GeO₆Si₂ [C2]
functional: rigid-ion Morse (force field)
energy of mixing from GeO2 and SiO2 in the P3121 structure: 7.776 meV/atom

Al₂AsP (112̄0) surface [P3m1], 11.9 Å film
functional: DFT (LDA)
electron affinity: 4.02 eV

CN₃Nb₂Ti₂ [I4/mmm]
functional: PET-MAD-S 1.6 (machine-learned potential)
transverse speed of sound in a polycrystal: 4.462 km/s
elastic Debye temperature: 678.9 K

Si2CGe [R3m], (11-20) surface, 10.0 Å film
functional: PBE+D3(BJ)
remark: doubtful: it includes the strain energy of another functional's geometry
surface energy: 0.67 J/m2

S₃TaTeW [P3m1], W-site Cr, 1 in 4
functional: PET-OMat-S (machine-learned potential)
remark: doubtful: it includes the strain energy of another functional's geometry
substitution energy: 0.27 eV

tetrataenite (FeNi), (101) face, 10.1 Å film
functional: DFT-PBE
remark: doubtful: it includes the strain energy of another functional's geometry
surface energy: 2.14 J/m2

AlAs₃Ga₂In₃P₃ (010) surface [Cm], 18.3 Å film
functional: r2SCAN+D3(BJ)
computed band gap: 1.10 eV

NiPd (101̄0) surface [R3̄m], 6.1 Å film
functional: DFT-PBEsol
magnetic moment: 0.53 μB/atom